First-principles data

[DFT-PBEsol] SiO2(101) (α-cristobalite, 4.9 single silanols/nm²), band of the O-H stretch of weakly hydrogen-bonded OH bonded to Si (the higher in wavenumber of 2 such; one mode per cell) at the reacting site before the step O-MoCl4* + H2O → O-MoCl3(OH)* + HCl (earlier: MoCl5 binds at O-H and loses Cl as HCl), 1.6 nm² cell (remark: such values missed their lab check in r2SCAN+rVV10): band position (harmonic approximation) = 3494 cm^-1
[rev-vdW-DF2 with HSE06 band edges] Ga1 In1 O4 Zn1 (R3m, #160), Ta-on-In substitution (Ta_{In}), with the pure elements as reservoirs (remark: not checked against measurements): defect formation energy with E_F halfway between the VBM and CBM = -4.97 eV, favoured charge state with the Fermi energy at the middle of the band gap = 2 e
[CCSD(T)//ωB97X-D3(BJ)] gas-phase electron-impact dissociative ionization TiF3(NH3) + e⁻ → F⁺ + TiF2(NH3) + 2e⁻ (remark: not checked against measurements): E_th (thermochemical, 0 K) = 23.60 eV
[r2SCAN+rVV10] Si0.5Ge0.5(100)-(2×1), with one H on each dimer atom, surface Si atom (bonded to Si and 2 Ge, and to Ru of the adsorbate; 0.2 Å above the adsorbate-free surface's top heavy atom) beside reacted (benzene)(1,3-cyclohexadiene)ruthenium (turned into C12H15Ru (with H from the slab, on Si)), coverage 0.82 per nm² (remark: one random arrangement of the alloy; other products may be lower): interatomic distance between bonded Si atoms = 2.40 angstrom, minimum Si–Ge bond length = 2.45 angstrom, longest Si–Ge bond = 2.46 angstrom, surface–adsorbate Si–Ru bond length = 2.33 angstrom